Computed values

Compound & System & Theory & Remark & C_Q (e²qQ/h) of ¹⁷O [MHz] \\
\hline
low-density amorphous structure of InGaZnO4 at 4.75 grams per cubic centimetre & O atom (bonded to 1 In, 1 Ga and 1 Zn at 1.85 to 2.19 Å), defect-free, quenched sample 1 & HSE06 on r2SCAN geometries & such values missed their lab check; a learned potential made the glass & 4.75 \\